In2Al3P5 (C2, #5) by TASK -> directionally averaged hole effective mass (harmonic mean) 0.345 m_0
Cu3Al (Pmmn), Bi substituting for Al, 1 in 8 by HSEsol -> electronic density of states near the Fermi level (within about 0.4 eV) 0.246 states/eV per atom
Ti3Pd2PtIn3 (P-62m) by HSE06 hybrid DFT -> formation energy -0.61 eV/atom
Mg4Ir2GeSi (P-6m2, #187) by r2SCAN meta-GGA -> volume per atom 16.9 Å^3/atom
CaAuIn (100) surface (Pnma, #62), 10.9 Å thick film by HSE12 -> theoretical band gap 0.00 eV
Mg3Pt2PdGa3 (P31m, #157), neutral missing Pt atom (V_Pt), 27 atoms per supercell, pure elements as reference by r2SCAN+D3(BJ)-ATM -> E_f 2.28 eV
Ga5AlN3Sb3 (Cm, #8) by MACE-MPA-0 (machine-learned potential) -> shear modulus (VRH average) 18.23 GPa, modulus of elasticity (Hill average) 49.45 GPa, Poisson's ratio (Voigt–Reuss–Hill average) 0.356, vL (polycrystal) 3.787 km/s, shear sound speed (polycrystalline) 1.789 km/s, Debye temperature (elastic) 224.5 K
CmPd3 (111) surface (Pm-3m, #221), 4.7 Å thick film by HSE06 hybrid DFT (remark: not the ground state) -> electronic density of states near the Fermi level (within about 0.2 eV) 0.283 states/eV per atom, spin polarisation near the Fermi level 33.48 %, largest local magnetic moment (spin contribution) 6.816 μB
Sr4Bi2O (P21/m, #11) by DD-PBE0 -> theoretical widest gap in the density of states around EF 0.535 eV, theoretical occupied-unoccupied gap 0.535 eV
barium hexaboride (BaB6) (Pm-3m, #221), (311)-oriented surface, 6.4 Å thick film by HSE06 hybrid DFT (remark: doubtful: it includes the strain energy of another functional's geometry) -> surface energy 2.44 J m-2
Sr3Hg2SnGe (C2/c) by PET-MAD-S 1.6 (machine-learned potential) -> compression modulus 36 GPa
magnesium metagermanate ilmenite, Mg-site Mn (Mn_Mg), site fraction 1/8 by GGA-PBEsol -> total magnetization of the cell 5 μB, largest local magnetic moment (spin contribution) 4.146 μB